Computed values

crystal  case  functional  remark  Zn 2p3/2 chemical shift referenced to the substrate's own Zn 2p3/2 line [eV]  initial-state part of BE(Zn 2p3/2) − BE(substrate Zn 2p3/2) [eV]  final-state component of the Zn 2p3/2 CLS (referenced to the substrate line) [eV]
bare amorphous InGaZnO4 substrate  surface Zn atom (bonded to 3 O, and to O of the adsorbate; 1.6 Å below the adsorbate-free surface's top heavy atom) beside reacted acetic acid (split into C2H3O2 (on In and Zn) and H (on O)), coverage 0.86 per nm²  r²SCAN ΔSCF on r²SCAN+rVV10 geometries  its lab check passed, but had no case like this; one small patch, and a learned potential made the glass; other products may be lower  0.54  0.29  0.25